Q: What does PBE0@PBE give for In2GaP3 (space group P3m1)?
A: The calculated direct gap Eg,dir is 2.011 eV.

Q: What does PBE+U+D3(BJ) give for the CuInF4 (100) surface (space group C2/m) (10.3 Å film) (remark: doubtful)?
A: The surface energy is 1.05 J/m2.

Q: What does r²SCAN give for a substitutional Ge impurity at the Ga site in PtHg2GaPb2 (space group R-3m) (1 in 4)?
A: The DOS within ~0.4 eV of EF is 0.380 states/eV per atom.

Task: estimate the WC result for Al2Ni (space group P-3m1) (remark: doubtful: it includes the strain energy of another functional's geometry).
Answer: ΔHf -0.31 eV/atom

Q: What does PBE0+D3(BJ) give for Er substituting for Ti in TiO2 (space group Imma) (under +3% of biaxial strain in the (100) plane, 1 in 10)?
A: The calculated HOMO-LUMO energy gap ΔEHL is 1.615 eV, the total magnetic moment per cell is 4 μ_B and the largest atomic spin magnetic moment is 3.358 μ_B.

In experiments on CdTe (F-43m), the longitudinal speed of sound is 3.08 km/s, the transverse speed of sound is 1.7 km/s (zincblende, 300 K) and the Debye temperature is 160 K (calorimetric, limit T to 0 K).
Q: What does PET-MAD-S 1.6 (machine-learned potential) give for zinc-blende CdTe (space group F-43m)?
A: The polycrystalline longitudinal sound velocity is 2.911 km/s, the speed of sound (shear waves, polycrystal) is 1.224 km/s and the θD from the mean sound velocity is 125.7 K.

Task: estimate the PET-OMat-S (machine-learned potential) result for a substitutional Zn impurity at the Mg site (next to 1 S and 3 Te) in Mg3S2Te (space group P3m1) (1 in 12).
Answer: substitution energy 0.77 eV

Task: estimate the GGA-PBE result for the CaMg2Bi2 (0001) surface (space group P-3m1) (22.8 Å film).
Answer: surface energy 0.47 J/m2

Q: What does GGA-PBEsol give for a substitutional Ca impurity at the Li site (next to 4 Bi and 4 Li) in cubic Li3Bi (1 in 24) (remark: doubtful: the moment doesn't fit the electron count, so bands are partly filled on this k-mesh)?
A: The total magnetic moment per cell is 0.774 μ_B and the largest atomic spin magnetic moment is 0.039 μ_B.

Q: What does PET-OMat-S+D3(BJ) (machine-learned potential) give for a neutral Ga-on-Al antisite (site 2 of 2) in InGaAl2N4 (space group P2221) (32-atom cell, from the pure elements)?
A: The E_f is 1.86 eV.

Task: estimate the SevenNet-0+D3(BJ) (machine-learned potential) result for a substitutional C impurity at the N site (next to 3 Ge and 1 Zn) in ZnGeN2 (space group R3m) (1 in 14).
Answer: substitution energy 1.72 eV

Task: estimate the PBEsol+U result for YCu2Er (space group Fm-3m).
Answer: total magnetic moment per atom 0.76 μ_B/atom